First-principles data

Task: estimate the r2SCAN+rVV10 result for C8H24N7Ta (C2/m).
Answer: 5d orbital population per Ta atom (occupied states) 2.9, occupied Ta 5d band centre relative to the VBM -3.72 eV, 2p orbital population per C atom (occupied states) 3.1, occupied C 2p band centre relative to the VBM -5.80 eV, 2p orbital population per N atom (occupied states) 3.5 and occupied N 2p band centre relative to the VBM -4.56 eV

Q: What does DFT-r2SCAN give for Cm2GeMoO8 (I-4)?
A: The 4p orbital population per Ge atom (occupied states) is 1.0, the occupied Ge 4p band centre relative to the VBM is -3.76 eV, the 4d orbital population per Mo atom (occupied states) is 3.4, the occupied Mo 4d band centre relative to the VBM is -5.33 eV, the 2p orbital population per O atom (occupied states) is 4.8 and the occupied O 2p band centre relative to the VBM is -2.88 eV.

Task: estimate the r2SCAN+rVV10 result for InGe2SbTe5 (P3m1).
Answer: 5s orbital population per Sb atom (occupied states) 1.9, Sb 5s-band center vs. E_F (occupied states) -9.41 eV, 5p orbital population per Sb atom (occupied states) 2.8, 5s orbital population per Te atom (occupied states) 1.8, Te 5s-band center vs. E_F (occupied states) -11.51 eV and 5p orbital population per Te atom (occupied states) 4.2

Task: estimate the DFT-r2SCAN result for Li4P2O8·4H2O (P2_1/c).
Answer: 1s orbital population per H atom (occupied states) 0.4, occupied H 1s band centre relative to the VBM -6.98 eV, 3p orbital population per P atom (occupied states) 1.1, occupied P 3p band centre relative to the VBM -4.66 eV, 2p orbital population per O atom (occupied states) 5.0 and occupied O 2p band centre relative to the VBM -3.10 eV